Formula & Space group & Case & Theory & Remark & Result \\
\hline
IrCuAl2 & Fm-3m & neutral Ir-on-Cu antisite, 32-atom cell, from the pure elements & DFT-PBEsol & - & defect formation energy -1.6 eV \\
CdHg$_{3}$ZnS$_{5}$ & Cm & Ga replacing Hg (Ga$_{\mathrm{Hg}}$) (site 3 of 3), 1 in every 9 substituted & DFT (LDA) & doubtful: it includes the strain energy of another functional's geometry & energy of substitution -0.7 eV \\
Ba$_{3}$Ti$_{2}$MnO$_{9}$ & P-3m1 & - & PBEsol+DMFT & - & largest screened d-shell local moment in the paramagnetic phase 2.967 Bohr magnetons; largest equal-time local magnetic moment of any d shell 3.174 Bohr magnetons \\
TiSn$_{3}$S$_{6}$Se$_{2}$ & P-3m1 & neutral S self-interstitial (S$_{\mathrm{i}}$), relative to the pure elements, supercell of 36 atoms & vdW-DF-C09 & doubtful: it includes the strain energy of another functional's geometry & defect formation energy 1.2 eV \\
Mg2Cd3S5 & Imm2 & (100) surface, 8.1 Å film & HISS+SOC & - & calculated bandgap energy 3.7 eV \\
TiPdNiGa & F-43m & neutral antisite Ni on the Ti sublattice (Ni$_{\mathrm{Ti}}$), relative to the pure elements, supercell of 32 atoms & DFT-r2SCAN & - & defect formation energy 1.6 eV \\
Ti$_{2}$V$_{5}$W$_{5}$ & P3m1 & neutral antisite W on the Ti sublattice (W$_{\mathrm{Ti}}$) (14-fold site), 36-atom simulation cell & DFT-PBEsol & - & N(E) within ~0.4 eV of E$_{F}$ 1.108 states/eV per atom \\
MnPt5As & P4/mmm & - & DFT-r2SCAN & - & calculated bandgap energy 0.0 eV \\